Calculated properties

Within DFT-r2SCAN, the point defect O$_{C}$ in 3C-carborundum (q = +1, spin S = 1/2) is found to have an off-center displacement of O of 0.00 angstrom.